atomic F at the stepped Mo(321) surface, 6 F* per cell, areal density 10.8 nm⁻², weakest-binding F at its minimum-energy site, other F* staying adsorbed
functional: rev-vdW-DF2
vertical offset of F above the highest atoms of the clean substrate: 0.43 angstrom
F–Mo nearest-neighbour distance: 2.12 angstrom
d(F–F) to the nearest other atom of the adlayer: 2.73 angstrom
net charge on fluorine (Bader partitioning): -0.70 e